Computed values

| Compound | Space group | Case | Theory | Remark | Result |
|---|---|---|---|---|---|
| Ge at an Mo site in a-Mo₂C | - | mean value over the sites sampled | PBEsol on r2SCAN geometries | not checked against measurements; a learned potential made the glass; only 1 site gave a value; sites were chosen for an easy hop of the host's atom | E_m into a neighbouring V_Mo 1.21 eV; vacancy-hop activation energy relative to Mo self-diffusion (migration barrier difference minus binding energy) 0.39 eV |
| Si₅₂N₅₆H₁₆ supercell representing Si-rich amorphous SiN:H with 13 at% H | - | reaction Si-Si + NH3 → Si-NH2 + H-Si of one molecule with one Si-Si bond, one 2.37 Å bond picked to give a low product, attacked Si with 3 N + 1 Si and leaving Si with 3 N + 1 Si at 98°/98°/117° to the bond | rev-vdW-DF2 on r2SCAN+rVV10 geometries | barely checked against measurements; the glass is a bond-switching model; other bonds change too; probably about 0.2 eV too low, to judge by coupled cluster on molecules | TS energy (relative to the isolated molecule and bare glass) 3.07 eV |
| reaction SiH₃N(CH₃)₂* → SiH₂N(CH₃)₂* + H* on Ru/Si-terminated CsCl-type RuSi(110) with 6.2 CO per nm² preadsorbed | - | lateral cell area: 0.97 nm² | harmonic transition-state theory on r2SCAN+rVV10//rev-vdW-DF2 | the same calculation in rev-vdW-DF2 missed its lab check on clean surfaces' barriers; the surface itself rearranges; an adsorbed state may be short-lived; may be too fast, as any rise to the separated fragments isn't counted | log₁₀ of the forward rate constant k_f (s⁻¹) at 200 °C 6.6; log₁₀ of the forward rate constant k_f (s⁻¹) at 300 °C 7.8; log₁₀ of the forward rate constant k_f (s⁻¹) at 400 °C 8.6 |
| diamond cubic Si | Fd-3m | B on Si's site next to interstitial Ni, charge 0, spin 1/2, about Cs symmetry, nucleus: Si with 4 Si at 2.36 to 2.38 Å, 2.93 Å from the atom with the most spin, mean of 2 alike | PBEsol on HSE06 geometries | another electronic state than HSE06's | atomic spin population (Voronoi partitioning) 0.005 electrons |